First-principles data

compound	space group	case	method	remark	result
neutral K atom interacting with a neutral La atom in vacuum	-	lowest electronic state found, classical scattering by the repulsive part of the potential, by centre-of-mass energy	scalar-relativistic CCSD(T)	not checked against measurements	transport cross section at 100 eV 5.06 Å²; transport cross section at 300 eV 2.96 Å²; transport cross section at 1000 eV 1.46 Å²
the gas-phase reaction MoO2(tBu-amd)2 → MoO2(tBu-amd) + tBu-amd	-	tBu-amd: N,N'-di-tert-butylacetamidinato	ωB97M(2)//PBE0-D3(BJ)	not checked against measurements	reaction enthalpy for bond cleavage at 298 K 279.2 kJ/mol
amorphous In-Ga-Zn oxide (In:Ga:Zn = 1:3:2)	-	Zn atom (bonded to 6 O; to 4 O without the defect; 3.93 Å from the defect) at an O vacancy holding one H (charge -1; as H on metal; the missing O was bonded to 1 In and 2 Ga; nearest metals Ga at 1.5 Å, Ga at 1.7 Å, In at 2.7 Å, Zn at 3.1 Å and In at 3.5 Å)	r2SCAN meta-GGA	not checked against measurements; a learned potential made the glass; metals trap two of the electrons, and in HSE06 such forms are almost never as stable as charge +1; without the cell's charged background, about 0.2 eV higher per unit of positive charge; with the core hole its sign may differ	ΔE_B(Zn 1s, initial state) with respect to the pristine-film Zn average 0.41 eV; ΔE_B(Zn 1s, initial state) with respect to the same site in the defect-free cell -0.13 eV
a free-standing (011) film of 12 cation layers cut from polar orthorhombic (Pca21) HfO2	-	polar axis c, with 3 H2O taken up on each face and 1 × (H⁺ taken off on the positive face and H⁺ added on the negative face) per 37 Å² cell	r2SCAN+rVV10	the same calculation in HSE06 missed its lab check; some molecules are loosely bound and turn easily; sensitive to the arrangement of H; the k-mesh can miss a band edge	ionization energy (IE) from the bulk VBM at the face with positive polarization charge 6.62 eV; ionisation energy I from bulk E_v at the surface with negative bound charge 6.53 eV
reaction H2* → 2 H* on Al-terminated θ-CuAl2(001) precovered with 2.7 (Cp) per nm²	-	1.83 nm² cell	RPBE//rev-vdW-DF2	the clean surface's cell may differ in width	transition-state destabilization relative to the clean surface, both energies referenced to the gas (positive = less stable) 0.68 eV
ion-pair production in the gas phase (e + HfOF → HfO⁺ + F⁻ + e)	-	-	CCSD(T)//ωB97X-D3(BJ)	not checked against measurements	minimum energy thermochemically required for the reaction at 0 K 10.22 eV
non-crystalline In-Zn oxide of metal composition In:Zn = 1:3	-	Zn atom (with a share of the trapped electrons; neighbours O at 1.98, 2.06 and 2.15 Å; nearest metal Zn at 2.44 Å; 1.75 Å from the defect) at an O vacancy holding one H (charge -1; as H on metal; the missing O was bonded to 4 Zn; nearest metals Zn at 1.3 Å, Zn at 1.7 Å, Zn at 1.7 Å, Zn at 2.8 Å and In at 3.3 Å)	HSE06 ΔSCF on r2SCAN geometries	not checked against measurements; a learned potential made the glass; it may ionize in a larger cell; metals trap two of the electrons, and in HSE06 such forms are almost never as stable as charge +1; includes a lasting rearrangement of the glass; without the cell's charged background, about 0.2 eV higher per unit of positive charge	Zn 2p XPS binding energy shift vs. the mean over Zn atoms in the defect-free film -0.41 eV
polar orthorhombic (Pca21) HfO₂ with Al on 6.25% of the cation sites and compensating vacancies on 1.56% of the O sites	-	(001) film at 0% biaxial strain, one quasi-random Hf30Al2O63 cell, uniform polarization reversal with the polar and spacer layers swapping roles	DFT-LDA	not checked against measurements	barrier height for polarization switching 49.1 meV per formula unit; energy of the switched state relative to the initial state, with the dopant sites unchanged 25.3 meV per formula unit; P_s = ΔP/2 along the c axis 47.1 μC/cm²
[Hf(C₃H₂O₄)(OH)₄]²⁻ dissolved in water	-	octahedral, singlet, ligand bound by 2 carboxyl O; ligand, in any protonation state: malonate	ωB97M-V/SMD//B3LYP-D4 with no outer waters	-	IAO charge on Hf 1.65 e; intrinsic atomic orbital charge on the malonate ligand -1.46 e; ⟨q_IAO⟩ of the OH ligands -0.55 e; maximum hydrogen IAO charge 0.388 e
α-gallium nitride	-	point defect Ni_Ga, charge 0, spin 3/2, about C3v symmetry, nucleus: N with 1 Ni at 1.95 Å and 3 Ga at 1.95 Å, 1.95 Å from the atom with the most spin, mean of 4 alike	PBEsol on HSE06 geometries	-	¹⁴N Fermi contact hyperfine constant 8.64 MHz; ¹⁴N dipolar HFCC A_dip (A∥ = A_iso + 2A_dip) 2.64 MHz; ¹⁴N nuclear quadrupole coupling constant 0.19 MHz; Voronoi atomic spin population ρ 0.239 electrons
gaseous Ru(CO)4(NCMe)⁻	-	doublet, in loosely held pieces, anion of: (acetonitrile)tetracarbonylruthenium	ωB97X-D3(BJ)	-	zero point energy (ZPE) 2.115 eV
a-SiO₂ with an OH site density of 4.1 sites/nm²	-	tetrakis(dimethylamido)hafnium adsorbed on a full inhibitor layer of pivalic acid (bound by tBuCOOH + OH* → C5H9O2* + H2O; 2.8 per nm²), less one molecule per cell,, 1.45 nm² cell	r2SCAN+rVV10	not checked against measurements; one patch of a glass that a learned potential made; the slab has a lower form	molecular E_ads, negative for exothermic adsorption -0.95 eV
cyclo[C(CH₂CH₃)(SiI₃)CHCHCHCH](ad) → C2H5C5H4(ad) + SiI₃(ad) on CoSi₂(111) (Si-terminated)	-	-	harmonic transition-state theory on RPBE//rev-vdW-DF2	the reactant is unbound in this method, so this means little	log10(k_1/s⁻¹), forward step, T = 200 °C -1.5; log10(k_1/s⁻¹), forward step, T = 300 °C 0.9; log10(k_1/s⁻¹), forward step, T = 400 °C 2.6
missing O atom near the interface of amorphous HfO₂ with amorphous In₂O₃	-	2.4 Å into the amorphous In2O3 from interface 1, total charge +1, reaction: H in the O vacancy → the vacancy + H on a nearby anion	HISS + transition-state theory with a kT/h prefactor	one path at one site in one model; an end point may not be fully relaxed; may include a change elsewhere in the stack; not checked against measurements	log₁₀ of the forward reaction rate (s⁻¹) including zero-point energy at 125 °C -6.1; log₁₀ of the forward reaction rate (s⁻¹) including zero-point energy at 400 °C 1.9
bare C54-TiSi2(001) versus amorphous SiO2 with 4.1 OH per nm²	-	initial uptake of HfCl4 after the inhibitor pyridine (100 Pa; a layer with a one-molecule gap in each cell wherever it stays), precursor at 10 Pa	transition-state theory on r2SCAN+rVV10 (no better than guessing on published processes)	this method missed its lab check on sticking probabilities; first steps on ideal surfaces, not a film's selectivity; one patch of a glass that a learned potential made; the limits are for a further step that takes 1 s or no time; the slab has a lower form; this approach missed its lab check on selectivity; uptake on TiSi2(001) is rough	lower-bound estimate of the decadic logarithm of the uptake-rate ratio of TiSi₂(001) to SiO₂ at 150 °C -13.9; lower-bound estimate of the decadic logarithm of the uptake-rate ratio of TiSi₂(001) to SiO₂ at 250 °C -14.6; lower-bound estimate of the decadic logarithm of the uptake-rate ratio of TiSi₂(001) to SiO₂ at 350 °C -15.1; log10 of the TiSi₂(001)/SiO₂ uptake rate ratio, upper limit, at 150 °C -1.5; log10 of the TiSi₂(001)/SiO₂ uptake rate ratio, upper limit, at 250 °C -2.1; log10 of the TiSi₂(001)/SiO₂ uptake rate ratio, upper limit, at 350 °C -2.5
gas-phase dissociation SiCl3(NiPr2)⁺ → SiCl3 + NiPr2⁺ (rearranged)	-	-	ωB97M-V//ωB97X-D3(BJ)	not checked against measurements	ΔE of dissociation at 0 K 1.05 eV
the gas-phase dissociative electron attachment e⁻ + TaClBr4 → TaClBr3 + Br⁻	-	-	r2SCAN-D4//ωB97X-D3(BJ)	not checked against measurements	minimum energy thermochemically required for the reaction at 0 K -0.30 eV
gas-phase reaction ZrCp2Cl2 + NH3 → ZrCp2Cl(NH2) + HCl	-	-	ωB97M-V//PBE0-D3(BJ)	not checked against measurements	ΔH_298K for the reaction 96.8 kJ/mol; reaction Gibbs energy, Δ_rG, at T = 298 K and p = 1 bar 96 kJ/mol; reaction Gibbs energy, Δ_rG, at T = 500 K and p = 1 bar 95 kJ/mol; reaction Gibbs energy, Δ_rG, at T = 700 K and p = 1 bar 93 kJ/mol
pristine GaAs(110)	-	surface Ga atom (bonded to 3 As, and to C of the adsorbate; 0.1 Å below the adsorbate-free surface's top heavy atom) beside reacted GaMe3 (split into C2H6Ga (on As) and CH3 (on Ga)), coverage 0.74 per nm²	r2SCAN+rVV10	other products may be lower	smallest bonded Ga–As distance 2.45 angstrom; maximum Ga–As bond length 2.55 angstrom; substrate–adsorbate bond distance d(Ga–C) 1.97 angstrom
freestanding ZrO₂ membrane with (100) faces and 6 cation layers, derived from the monoclinic P21/c polymorph	-	with 3 H2O taken up on each face per 28 Å² cell	LDA on r2SCAN+rVV10 geometries	not checked against measurements; some molecules are loosely bound and turn easily; sensitive to the arrangement of H	magnitude of the vacuum-level offset between the two faces 0.02 eV
fluorine-on-oxygen substitutional defect in In₂O₃ (amorphous)	-	mean over sites	HISS	a learned potential made the glass; not checked against measurements; some sites trap no further electrons; some of its traps are shallow in r2SCAN, and may ionise in a larger cell	charge-state transition level (+1/−1) under the CBM -0.94 eV
platinum silicide (PtSi)	Pnma, orthorhombic	point defect Al_Si	RPBE + defect scattering theory	not checked against measurements; the crystal distorts easily, so it may depend on the cell	orientationally averaged specific residual resistivity (dilute limit) 2.71 μΩ cm per at.%
gaseous SiHMe3	-	-	PBE0-D3(BJ)	-	interatomic distance between the central silicon atom and the hydrogen atom of the ligand 1.493 angstrom; interatomic distance between the central silicon atom and the carbon atom of the ligand 1.873 angstrom; IAO partial charge of the central Si atom 1.03 e; QTAIM atomic charge q(Si) at the central atom 2.81 e
reaction cyclo[C(CH2CH3)CH2CH2CHCH]* → EtCpH* + H* on IrAl(110)	-	EtCpH: 1-ethylcyclopentadiene	non-spin-polarized r2SCAN+rVV10//rev-vdW-DF2 in VASP	the same calculation in rev-vdW-DF2 missed its lab check; these minima needn't be the lowest	forward energy barrier measured from the nearest reactant-side minimum along the reaction path 0.429 eV; reverse barrier height measured from the first local minimum past the saddle point 0.051 eV